DFT results

## OSG network (SiCOH) of composition Si32C16O48H32 whose bridging units are 25% CH2, reaction Si-C + CH3OH → Si-OCH3 + H-C of one molecule with one Si-C bond, one bond chosen for a low TS, 1.86 Å long, coordination 3 O + 1 C at the attacked Si and 2 H + 2 Si at the leaving C, angles to the bond at that C 110°, 110°, 112°
transition-state theory on r2SCAN+rVV10 results
remark: not checked against measurements; the glass is a bond-switching model; no tunnelling or back reaction
log10 of the attempt frequency in s⁻¹ at 25 °C, including the zero-point energy factor: 14.6
log₁₀ k (k in s⁻¹, from the reactant complex, 400 °C): 0.2
log10 of the reaction rate per bond in s⁻¹ at 400 °C, in equilibrium with the gas at 1 bar: -4.6
log10 of the attempt frequency in s⁻¹ at 400 °C, including the zero-point energy factor: 13.3
log₁₀ k (k in s⁻¹, from the reactant complex, 900 °C): 5.4
log10 of the reaction rate per bond in s⁻¹ at 900 °C, in equilibrium with the gas at 1 bar: -0.5

## SiOCN glass (H atomic fraction 11%, model stoichiometry Si40O40N18C10H14), reaction Si-C + H2S → Si-SH + H-C of one molecule with one Si-C bond, reacting bond 1.98 Å, picked for a low TS and a low product, attacked Si CN = 2 O + 1 N + 1 C, leaving C CN = 2 H + 2 Si, angles to the bond 97°/109°/140°
transition-state theory on r2SCAN+rVV10 results
remark: not checked against measurements; the glass is a bond-switching model; no tunnelling or back reaction
log10 of the attempt frequency in s⁻¹ at 25 °C, including the zero-point energy factor: 13.4
log₁₀ k (k in s⁻¹, from the reactant complex, 400 °C): 4.7
log10 of the attempt frequency in s⁻¹ at 400 °C, including the zero-point energy factor: 12.5
log₁₀ k (k in s⁻¹, from the reactant complex, 900 °C): 7.8
log10 of the attempt frequency in s⁻¹ at 900 °C, including the zero-point energy factor: 12.2

## Si-rich a-SiN:H with 13 at.% H (Si52N56H16 model), reaction Si-Si + HCl → Si-Cl + H-Si of one molecule with one Si-Si bond, cleaving one typical 2.28 Å bond, attacked Si center with 2 N and 2 Si ligands, leaving Si with 2 N and 2 Si, angles to the bond at the leaving atom 86°, 102° and 119°
transition-state theory on r2SCAN+rVV10 results
remark: not checked against measurements; the glass is a bond-switching model; other bonds change too; the highest of 2 saddles; the attacked bond doesn't fully break; no tunnelling or back reaction
log10 of the attempt frequency in s⁻¹ at 900 °C, including the zero-point energy factor: 13.3

## F-doped silicon oxide (SiOF) with 7 at.% F (amorphous Si36F8O68 model), reaction Si-O + H2S → Si-SH + H-O of one molecule with one Si-O bond, attack at the Si of one SiO4 unit, 1.61 Å bond taken as typical, leaving O shared by 2 Si with a bridging angle of 168°
transition-state theory on r2SCAN+rVV10 results
remark: not checked against measurements; the glass is a bond-switching model; rough, as the saddle's unstable mode wasn't resolved; no tunnelling or back reaction
log10 of the attempt frequency in s⁻¹ at 900 °C, including the zero-point energy factor: 11.7

## amorphous SnO2, reaction Sn-O + NH3 → Sn-NH2 + H-O of one molecule with one Sn-O bond, at one 2.06 Å bond picked as typical, with the attacked Sn bonded to 5 O, and the leaving O to 3 Sn at angles of 119° and 131° to the bond
transition-state theory on r2SCAN+rVV10 results
remark: not checked against measurements; a learned potential made the glass; other bonds change too; no tunnelling or back reaction
log10 of the attempt frequency in s⁻¹ at 25 °C, including the zero-point energy factor: 15.4
log10 of the attempt frequency in s⁻¹ at 400 °C, including the zero-point energy factor: 14.1
log10 of the attempt frequency in s⁻¹ at 900 °C, including the zero-point energy factor: 13.8

## porous organosilicate glass (SiCOH) with a CH3:Si ratio of 2:3 (Si27C18O45H54 model), reaction Si-O + H2S → Si-SH + H-O of one molecule with one Si-O bond, for one 1.63 Å Si–O bond selected for low transition-state energy, attacked Si coordinated by 3 O and 1 C, leaving O by 2 Si, Si–O–Si angle 144°
transition-state theory on r2SCAN+rVV10 results
remark: not checked against measurements; the glass is a bond-switching model; rough, as the saddle's unstable mode wasn't resolved; no tunnelling or back reaction
log10 of the attempt frequency in s⁻¹ at 900 °C, including the zero-point energy factor: 10.9

## La2Si2O7 in non-crystalline form, reaction Si-O + H2S → Si-SH + H-O of one molecule with one Si-O bond, attack at the Si of one SiO4 unit, 1.66 Å bond taken as typical, leaving O shared by 2 Si with a bridging angle of 118°
transition-state theory on r2SCAN+rVV10 results
remark: not checked against measurements; a learned potential made the glass; other bonds change too; the highest of 2 saddles; includes the molecule's move from another atom, where it may react more easily; rough, as the saddle's unstable mode wasn't resolved; a higher saddle may lie on the way; no tunnelling or back reaction
log10 of the attempt frequency in s⁻¹ at 25 °C, including the zero-point energy factor: 12.2
log10 of the attempt frequency in s⁻¹ at 400 °C, including the zero-point energy factor: 12.6
log10 of the attempt frequency in s⁻¹ at 900 °C, including the zero-point energy factor: 12.7

## amorphous Si40O70 cell representing SiOₓ at x = 1.75, reaction Si-O + H2 → Si-H + H-O of one molecule with one Si-O bond, for a single 1.65 Å bond selected for its low transition-state energy, attacked Si coordinated by 2 O and 2 Si, leaving O by 2 Si, Si–O–Si angle 146°
transition-state theory on r2SCAN+rVV10 results
remark: not checked against measurements; the glass is a bond-switching model; no tunnelling or back reaction
log10 of the attempt frequency in s⁻¹ at 25 °C, including the zero-point energy factor: 10.0
log₁₀ k (k in s⁻¹, from the reactant complex, 400 °C): -4.4
log10 of the reaction rate per bond in s⁻¹ at 400 °C, in equilibrium with the gas at 1 bar: -7.3
log10 of the attempt frequency in s⁻¹ at 400 °C, including the zero-point energy factor: 9.8
log₁₀ k (k in s⁻¹, from the reactant complex, 900 °C): 1.5
log10 of the reaction rate per bond in s⁻¹ at 900 °C, in equilibrium with the gas at 1 bar: -1.3

## amorphous HfSiO4, reaction Si-O + HBr → Si-Br + H-O of one molecule with one Si-O bond, at one 1.6 Å bond picked for a low transition state and for a low product, with the attacked Si bonded to 4 O, and the leaving O to 2 Si at an angle of 130° to the bond
transition-state theory on r2SCAN+rVV10 results
remark: not checked against measurements; a learned potential made the glass; other bonds change too; the highest of 2 saddles; includes the molecule's move from another atom, where it may react more easily; the attacked bond doesn't fully break; a higher saddle may lie on the way; no tunnelling or back reaction
log10 of the attempt frequency in s⁻¹ at 25 °C, including the zero-point energy factor: 13.1
log10 of the attempt frequency in s⁻¹ at 400 °C, including the zero-point energy factor: 12.9
log10 of the attempt frequency in s⁻¹ at 900 °C, including the zero-point energy factor: 12.8

## GeSe2 in non-crystalline form, reaction Ge-Se + HBr → Ge-Br + H-Se of one molecule with one Ge-Se bond, for one 2.5 Å Ge–Se bond chosen for its low-energy transition state, attacked Ge coordinated by 3 Se, leaving Se by 2 Ge, Ge–Se–Ge angle 93°
transition-state theory on r2SCAN+rVV10 results
remark: not checked against measurements; a learned potential made the glass; no tunnelling or back reaction
log10 of the attempt frequency in s⁻¹ at 25 °C, including the zero-point energy factor: 12.7
log₁₀ k (k in s⁻¹, from the reactant complex, 400 °C): 7.8
log10 of the reaction rate per bond in s⁻¹ at 400 °C, in equilibrium with the gas at 1 bar: 4.0
log10 of the attempt frequency in s⁻¹ at 400 °C, including the zero-point energy factor: 12.2
log₁₀ k (k in s⁻¹, from the reactant complex, 900 °C): 9.5
log10 of the reaction rate per bond in s⁻¹ at 900 °C, in equilibrium with the gas at 1 bar: 4.6

## amorphous silicon oxycarbide with 9% C and no H (modelled as Si42C10O64), reaction Si-C + HBr → Si-Br + H-C of one molecule with one Si-C bond, at one 1.89 Å bond picked as typical, with the attacked Si bonded to 2 O and 2 C, and the leaving C to 4 Si at angles of 82°, 112° and 120° to the bond
transition-state theory on r2SCAN+rVV10 results
remark: not checked against measurements; the glass is a bond-switching model; no tunnelling or back reaction
log10 of the attempt frequency in s⁻¹ at 25 °C, including the zero-point energy factor: 12.6
log₁₀ k (k in s⁻¹, from the reactant complex, 400 °C): -13.2
log10 of the reaction rate per bond in s⁻¹ at 400 °C, in equilibrium with the gas at 1 bar: -16.7
log10 of the attempt frequency in s⁻¹ at 400 °C, including the zero-point energy factor: 12.0
log₁₀ k (k in s⁻¹, from the reactant complex, 900 °C): -2.6
log10 of the reaction rate per bond in s⁻¹ at 900 °C, in equilibrium with the gas at 1 bar: -7.1

## GeO2 in non-crystalline form, reaction Ge-O + NH3 → Ge-NH2 + H-O of one molecule with one Ge-O bond, for one 1.75 Å Ge–O bond chosen for its low-energy transition state, attacked Ge coordinated by 4 O, leaving O by 2 Ge, Ge–O–Ge angle 160°
transition-state theory on r2SCAN+rVV10 results
remark: not checked against measurements; a learned potential made the glass; rough, as the saddle's unstable mode wasn't resolved; the product is barely a minimum; no tunnelling or back reaction
log10 of the attempt frequency in s⁻¹ at 25 °C, including the zero-point energy factor: 14.3
log₁₀ k (k in s⁻¹, from the reactant complex, 400 °C): 5.9
log10 of the reaction rate per bond in s⁻¹ at 400 °C, in equilibrium with the gas at 1 bar: 5.6
log10 of the attempt frequency in s⁻¹ at 400 °C, including the zero-point energy factor: 13.1
log₁₀ k (k in s⁻¹, from the reactant complex, 900 °C): 8.6
log10 of the reaction rate per bond in s⁻¹ at 900 °C, in equilibrium with the gas at 1 bar: 5.2

## amorphous Ta2O5, reaction Ta-O + CH3OH → Ta-OCH3 + H-O of one molecule with one Ta-O bond, at one 2.11 Å bond picked as typical, with the attacked Ta bonded to 6 O, and the leaving O to 3 Ta at angles of 104° and 127° to the bond
transition-state theory on r2SCAN+rVV10 results
remark: not checked against measurements; a learned potential made the glass; other bonds change too; the attacked bond doesn't fully break; no tunnelling or back reaction
log10 of the attempt frequency in s⁻¹ at 25 °C, including the zero-point energy factor: 15.2
log10 of the attempt frequency in s⁻¹ at 400 °C, including the zero-point energy factor: 14.1
log10 of the attempt frequency in s⁻¹ at 900 °C, including the zero-point energy factor: 13.8

## Si4O5N2 in non-crystalline form, reaction Si-N + HBr → Si-Br + H-N of one molecule with one Si-N bond, one representative bond, length 1.73 Å, reacting Si center with 2 O and 2 N neighbors, departing N with 3 Si at 123° and 125° relative to the bond
transition-state theory on r2SCAN+rVV10 results
remark: not checked against measurements; a learned potential made the glass; rough, as the saddle's unstable mode wasn't resolved; the attacked bond doesn't fully break; no tunnelling or back reaction
log10 of the attempt frequency in s⁻¹ at 25 °C, including the zero-point energy factor: 12.8
log₁₀ k (k in s⁻¹, from the reactant complex, 400 °C): 8.2
log10 of the reaction rate per bond in s⁻¹ at 400 °C, in equilibrium with the gas at 1 bar: -6.6
log10 of the attempt frequency in s⁻¹ at 400 °C, including the zero-point energy factor: 12.5
log₁₀ k (k in s⁻¹, from the reactant complex, 900 °C): 9.9
log10 of the reaction rate per bond in s⁻¹ at 900 °C, in equilibrium with the gas at 1 bar: -1.8